1. O vacancy near the interface of m-ZrO2(001) on a-SiO2, depth 3.5 Å into m-ZrO2 measured from interface 2, 3 Zr neighbours: HSE06 (remark: one site in one model; shallow levels aren't counted; the defect moves or rebonds away from this site; a nearby site is lower; a lower state of another sort isn't counted) favored charge state at EF = EV of monoclinic ZrO2 2 e, stable q for EF = CBM of monoclinic ZrO2 0.00 e